4H-SiC, pair made of carbon-site chlorine and silicon-site scandium, 4H phase, charge state +2, on the C site coordinated by 4 Si at 1.89 Å and the Si site coordinated by 4 C at 1.88 to 1.89 Å by DFT-r2SCAN -> mean Bader charge per atom for 3 C atoms lying 2.4 Å from the defect center -2.60 e, mean Bader charge per atom for 3 Si atoms lying 3.0 Å from the defect center 2.70 e, mean Bader charge per atom for 4 C atoms lying 3.4 Å from the defect center -2.73 e, QTAIM charge of a single C atom 3.6 Å away from the defect centre -2.63 e, mean Bader charge per atom for 3 Si atoms lying 3.6 Å from the defect center 2.70 e, mean Bader charge per atom for 3 C atoms lying 4.3 Å from the defect center -2.72 e
hydroxylated monoclinic HfO2(001), with 7.6 bridging OH per nm², C atom (in C4HF6; bonded to 2 C and F) of reacted hexafluorobutadiene (turned into C4HF6 (with H from the slab, on Hf and O)), coverage 0.95 per nm² by r²SCAN on r²SCAN+rVV10 geometries (remark: other products may be lower) -> ground-state Bader charge of C 0.78 e, Bader charge on core-ionised C, counting the hole's positive charge -0.49 e, screening electrons gained by the adsorbate with the core hole (Bader count, which overstates charge transfer) 0.16